| compound | symmetry | case | functional | result |
|---|---|---|---|---|
| SSbSc | P4/nmm, #129 | uniaxially strained by +3% along [001] | GGA-PBEsol | V/N 21.6 Å³/atom |
| ClHOSr | P6₃mc, #186 | (112̄0) biaxial strain, ε∥ = +2.25%, ε⊥ = 0 | GGA-PBEsol | average electron effective mass 0.40 m0 |